Calculated properties

r2SCAN with HSE06 band edges run on rhombohedral Ba7Zr(BO3)6 in R-3, no. 148, K(Ba) center, 18f (0.04, 0.47, 0.31), growth conditions giving the lowest defect formation energy (remark: further charges may be stable) finished: formation energy (E_F = E_g/2) = -0.30 eV
r2SCAN with HSE06 band edges run on tetragonal LaYZn2As2O2 in P4mm, no. 99, F(O) center, under the most favorable growth conditions for the defect (remark: further charges may be stable) finished: formation energy (E_F = E_g/2) = 0.36 eV
r2SCAN with HSE06 band edges run on tetragonal PZT 25/75 in I4mm, no. 107, Pb(Zr) center, under the most favorable growth conditions for the defect finished: formation energy (E_F = E_g/2) = 0.84 eV
r2SCAN with HSE06 band edges run on kesterite-type Ag2ZnGeSe4, Mn(Zn) center, under the most favorable growth conditions for the defect (remark: further charges may be stable) finished: formation energy (E_F = E_g/2) = 0.00 eV
r2SCAN with HSE06 band edges run on BaSb2B2O7 in R32, La on Ba's site, in the growth that favours it most (remark: further charges may be stable) finished: formation energy (E_F = E_g/2) = 0.95 eV
r2SCAN with HSE06 band edges run on ZnSb2O6 in P42/mnm, W on Sb's site, in the growth that favours it most (remark: further charges may be stable) finished: formation energy (E_F = E_g/2) = -0.73 eV
r2SCAN with HSE06 band edges run on triclinic potassium orthostannate in P-1, no. 2, Ba(K) center, Wyckoff position 2i (0.26, 0.91, 0.33), at the chemical potential limit that most favours the defect (remark: further charges may be stable) finished: formation energy (E_F = E_g/2) = -0.76 eV
r2SCAN with HSE06 band edges run on orthorhombic LaMg2NbN4 in Pmn21, no. 31, W(Nb) center, under the most favorable growth conditions for the defect (remark: further charges may be stable) finished: formation energy (E_F = E_g/2) = -0.45 eV
r2SCAN with HSE06 band edges run on cubic hafnium oxysulfide in P213, no. 198, F(O) center, under the most favorable growth conditions for the defect (remark: further charges may be stable) finished: formation energy (E_F = E_g/2) = -0.03 eV
r2SCAN with HSE06 band edges run on Ca6SnO8 in Fm-3m, Al on Sn's site, in the growth that favours it most (remark: further charges may be stable) finished: formation energy (E_F = E_g/2) = 1.04 eV
r2SCAN+rVV10 with HSE06 band edges run on tetragonal SrBiS2F in P4/nmm, no. 129, Cl(S) center, Wyckoff position 2c at (0.25, 0.25, 0.81), growth conditions giving the defect its lowest formation energy (remark: further charges may be stable; By its imaginary polar vibration the perfect crystal would distort at 0 K, and these numbers are for the undistorted form) finished: formation energy (E_F = E_g/2) = -0.33 eV
r2SCAN with HSE06 band edges run on monoclinic lithium hafnate in C2/c, no. 15, Hf(Li) center, 4e site at (0, 0.24, 0.25), most favorable growth conditions for the defect (remark: further charges may be stable) finished: formation energy (E_F = E_g/2) = -3.20 eV